amorphous Si3N4, surface groups: 4.3 NH2/nm² + 4.3 NH/nm², reaction [C5H9O2]* + Mo(CO)6 → [C5H9O2]Mo(CO)5* + CO at a full inhibitor layer of pivalic acid (bound by tBuCOOH + NH2* → C5H9O2* + NH3; 3.4 per nm²), less one molecule per cell,, 1.16 nm² periodic slab, gas held at 10 Pa by transition-state theory on HSE06-D3(BJ)//r²SCAN+rVV10 (remark: not checked against measurements; its edge-sharing tetrahedra may be unusually reactive; one patch of a glass that a learned potential made; the slab has a lower form; with estimated vibrations) => Arrhenius activation energy of the reaction from the adsorbed state (250 °C) 1.41 eV, log10 of the rate constant of the reaction from the adsorbed state in s⁻¹ (250 °C) -1.0, log10 of the reverse rate constant in s⁻¹ (250 °C) 8.4, log10 of the reaction probability per collision (250 °C) -12.2
wurtzite GaN with Ge on 6.25% of the cation sites and compensating vacancies on 2.08% of the cation sites, stress-free, one quasi-random Ga44Ge3N48 cell, uniform polarization reversal through the layered hexagonal structure by r²SCAN+rVV10 => mean travel of the anions relative to the cations 1.277 Å, effective charge of an anion over its travel -2.97 e
amorphous HfO2 with 6.7 OH per nm², C atom (bonded to 3 H and Al, and to Hf of the surface) of intact adsorbed AlMe3, coverage 0.84 per nm² by HSE06 ΔSCF on r²SCAN+rVV10 geometries (remark: not checked against measurements; one small patch, and a learned potential made the glass; a bond of the surface opens) => core-level C 1s binding-energy shift (relative to C bonded to 3 H and Al in gaseous AlMe3) -1.05 eV
amorphous indium gallium zinc oxide with an atomic ratio of In:Ga:Zn = 3:2:1, 13 O atoms (those within 4 Å of the defect) at an O vacancy (charge +2; the missing O was bonded to 2 In and 1 Ga; nearest metals In at 2.0 Å, In at 2.4 Å, Ga at 2.6 Å, Ga at 3.0 Å and Ga at 3.4 Å) by DFT-r2SCAN (remark: not checked against measurements; a learned potential made the glass; without the cell's charged background, about 0.2 eV higher per unit of positive charge) => mean initial-state O 1s binding-energy shift (relative to the same atoms without the defect) 0.03 eV